Simulation summary

Task: estimate the DFT (PBEsol) result for a (10$\bar{1}$0) slab of 2H-AlP (16.7 Å film).
Answer: EA 3.97 eV

Task: estimate the WC result for a (010) slab of CdHgZnTe$_3$ (Imm2) (9.0 Å film).
Answer: EA 3.73 eV

Task: estimate the HSE06@PBE result for a (110) slab of zinc-blende BP (F$\bar{4}$3m) (9.6 Å film).
Answer: EA 4.80 eV

Task: estimate the DFT (PBE) result for the (11-20) surface of Li3As (P6/mmm) (11.3 Å film).
Answer: EA 3.10 eV

Task: estimate the DFT (LDA) result for a freestanding sheet of SnPtSe$_4$.
Answer: EA 4.86 eV

Q: What does DFT (PBE) give for a (010) slab of diaspore-type HGaO$_2$ (6.0 Å film)?
A: The EA is 4.34 eV.

Q: What does DFT (PBE) give for the (10-11) surface of GaAlO3 (R-3) (8.1 Å film)?
A: The EA is 4.38 eV.

Q: What does HSE06@PBE give for a freestanding sheet of BiAsSeTe$_2$ (R3m) (1 layer) (remark: doubtful)?
A: The EA is 4.13 eV.

Q: What does PBE0@PBE give for a (010) slab of ordered Hf$_{0.5}$Zr$_{0.5}$O$_2$ (Pc) (15.9 Å film)?
A: The EA is 2.45 eV.

Task: estimate the DFT (r2SCAN) result for a freestanding sheet of Hf$_2$TiS$_6$ (C2/m) (1 layer).
Answer: EA 5.62 eV

Q: What does PBE+D3(BJ) give for the (11-20) surface of HgZnBiBr (P3m1) (9.4 Å film)?
A: The EA is 4.16 eV.

Task: estimate the DFT (LDA) result for a freestanding sheet of ordered GaSe$_{0.5}$S$_{0.5}$ (P3m1) (2 layers) (remark: doubtful).
Answer: EA 4.44 eV